1. Co<sub>4</sub>RuZr<sub>5</sub> in P4/mmm, #123, (110) surface plane, 4.5-Å-thick slab: PBEsol mean density of states in a window of roughly ±0.2 eV centred on E<sub>F</sub> 0.889 states/eV per atom, highest spin magnetic moment among all atomic sites 0.000 μ_B
2. InNaK<sub>2</sub>Sb<sub>2</sub> in Cmce, #64: DD-RSH-CAM calculated largest E<sub>g</sub> near the Fermi energy 1.310 eV, calculated HOMO-LUMO gap 1.310 eV